cubic AcO in F-43m by r2SCAN+rVV10 -> average volume per atom 25 Å³/atom